Calculated properties

With DFT-LDA, we obtain for ordered InTe0.5Se0.5 (R3m, no. 160) a formation enthalpy of -0.4 eV atom⁻¹. Calculations on Hf2S2Se4V (C2/m, no. 12) with DFT (PBE) (remark: doubtful: it includes the strain energy of another functional's geometry) yield a formation enthalpy of -1.1 eV atom⁻¹. With PBE+rVV10L, we obtain for FeZn3Ni3Ge (P4mm) (remark: doubtful: it includes the strain energy of another functional's geometry) a formation enthalpy of -0.1 eV atom⁻¹. With MACE-MPA-0 (machine-learned potential), we obtain for Na2ClI (R-3m) a formation enthalpy of -1.6 eV atom⁻¹. With DFT (PBEsol), we obtain for CaZnSeTe (R3m) a formation enthalpy of -1.0 eV atom⁻¹. Calculations on In4Ga3As7 (R3m) with DFT (PBEsol) yield a formation enthalpy of -0.2 eV atom⁻¹. With DFT-LDA, we obtain for BiInO6Sc2 (Cm, no. 8) a formation enthalpy of -2.8 eV atom⁻¹. With DFT (PBEsol), we obtain for CoCu3 (P4/mmm, no. 123) a formation enthalpy of 0.1 eV atom⁻¹. Calculations on ordered Sn0.5Si0.5O2 (F-43m, no. 216) with SevenNet-0 (machine-learned potential) yield a formation enthalpy of -2.0 eV atom⁻¹. With DFT (PBEsol), we obtain for CoPdSi (P-62m) (spins ferromagnetic) a formation enthalpy of -0.6 eV atom⁻¹. Calculations on CdS3Te3Zn5 (P3m1, no. 156) with DFT (PBE) (remark: doubtful: it includes the strain energy of another functional's geometry) yield a formation enthalpy of -0.5 eV atom⁻¹. With DFT (PBE), we obtain for Lu2ScZn9 (P-3m1, no. 164) a formation enthalpy of -0.2 eV atom⁻¹.